First-principles data

Sc3AsS2 [C2/m], Ge substituting for As, 1 in 5 by HSE06 => substitution energy 1.0 eV
Rh5 Sr2 Zn5 [Pmmm], Eu(Sr) center (next to 12 Rh and 6 Zn), 1 out of 4 by HSE06 (remark: doubtful: it includes the strain energy of another functional's geometry) => substitution energy -0.1 eV
Al1 Cs1 Te2 [C2/c], P(Te) center, 1 out of 24 by PBEsol => substitution energy 1.6 eV
Al3 Cu2 La3 [P21/m], Pb(Al) center (9-fold site), 1 out of 12 by r2SCAN+SOC (remark: doubtful: it includes the strain energy of another functional's geometry) => substitution energy -0.7 eV
Mo2 S7 Te1 W2 [Pm], I(Te) center, 1 out of 4 by r2SCAN+D3(BJ) => substitution energy 1.1 eV
Ba1 K1 Sb1 [F-43m], Te(Sb) center, 1 out of 8 by PBEsol+D3(BJ) (remark: doubtful: it includes the strain energy of another functional's geometry) => substitution energy -0.2 eV
ZrNi6Ge6 [P-31m], Al substituting for Ge (site 2 of 3), 1 in 18 by PET-OMAD-S (machine-learned potential) => substitution energy -0.6 eV
La5 O1 Si3 [P63/mcm], F(O) center, 1 out of 4 by PBEsol => substitution energy 0.3 eV
Sr2NiWO6 [I4/m], Zn substituting for Ni, 1 in 4 by PBEsol => substitution energy -1.4 eV
HfSe3 [P21/m], Ce substituting for Hf, 1 in 8 by r2SCAN (remark: doubtful: it includes the strain energy of another functional's geometry) => substitution energy -0.9 eV
rhombohedral Sb [R-3m], Au(Sb) center, 1 out of 32 by AM05 (remark: doubtful: it includes the strain energy of another functional's geometry) => substitution energy 0.5 eV
Ta3W3Mo [R3m], Re substituting for Mo, 1 in 4 by r2SCAN+rVV10 => substitution energy -0.5 eV
Ba2 Mg1 P2 [Ibam], O(P) center, 1 out of 12 by LDA (remark: doubtful: it includes the strain energy of another functional's geometry) => substitution energy -2.1 eV
FePt3 [P4/mmm], Zn substituting for Fe, 1 in 8 by r2SCAN (remark: doubtful: it includes the strain energy of another functional's geometry) => substitution energy -0.4 eV
wolframite InTaO4 [P2/c], Mo substituting for Ta, 1 in 4 by r2SCAN => substitution energy 4.1 eV
As2 Rh5 Y2 [P4/mmm], Ni(Rh) center (14-fold site), 1 out of 20 by vdW-DF-C09 (remark: doubtful: it includes the strain energy of another functional's geometry) => substitution energy 0.4 eV
In6GaAs7 [Cm], P substituting for As (site 3 of 7), 1 in 21 by r2SCAN => substitution energy 0.0 eV
Al1 In2 N4 Sc1 [R3m], Pb(Al) center, 1 out of 4 by r2SCAN => substitution energy 6.0 eV
Ti3Pt2Si3 [Cmcm], Ta substituting for Ti (15-fold site), 1 in 18 by r2SCAN-L (remark: doubtful: it includes the strain energy of another functional's geometry) => substitution energy 0.6 eV
Al1 Ga7 N6 P2 [Cm], S(P) center (next to 1 Al and 3 Ga), 1 out of 4 by PET-OMat-S+D3(BJ) (machine-learned potential) => substitution energy -1.0 eV
Ta2NbMoSe8 [P-6m2], Sb substituting for Nb, 1 in 4 by r2SCAN+D3(BJ) (remark: doubtful: the cells may differ in a second way, such as a distortion that only some of them made, so their differences needn't come from the stated change) => substitution energy 4.0 eV
B11 TiAu, Re(Ti) center, 1 out of 16 by SOGGA => substitution energy 1.5 eV
C15b MgLaNi4, Cd(Mg) center, 1 out of 4 by SCAN (remark: doubtful: it includes the strain energy of another functional's geometry) => substitution energy 0.3 eV
Cr1 Mn3 Mo2 [R-3m], Ni(Cr) center, 1 out of 4 by PBEsol => substitution energy -0.1 eV
N1 Sr1 [C2/m], P(N) center (6-fold site), 1 out of 16 by PBEsol => substitution energy -0.1 eV
Al1 C2 Ta2 W1 [P3m1], Hf(Ta) center (site 3 of 4), 1 out of 16 by N12 (remark: doubtful: it includes the strain energy of another functional's geometry) => substitution energy -0.3 eV
Al2 Cu1 Ti3 [P2/m], Mn(Cu) center, 1 out of 4 by MACE-MPA-0 (machine-learned potential) => substitution energy -0.2 eV
Ga2 In3 N8 Sc3 [Pm], Al(In) center (site 3 of 3), 1 out of 6 by HSE06 (remark: doubtful: it includes the strain energy of another functional's geometry) => substitution energy -2.9 eV
Ir2 Pd1 Sn4 [R-3m], Cd(Sn) center (6-fold site), 1 out of 16 by PBEsol => substitution energy 1.0 eV
ScGeO [P4/nmm], N substituting for O, 1 in 8 by MACE-MPA-0 (machine-learned potential) => substitution energy 3.7 eV
Co6 Nb1 Pt3 Ti2 [Pm], Cu(Pt) center (next to 8 Co, 2 Nb and 2 Ti), 1 out of 6 by HSE06 (remark: doubtful: it includes the strain energy of another functional's geometry) => substitution energy -5.3 eV
Ir1 N2 [P21/c], O(N) center (site 2 of 2), 1 out of 24 by MACE-MPA-0 (machine-learned potential) (remark: doubtful) => substitution energy 0.0 eV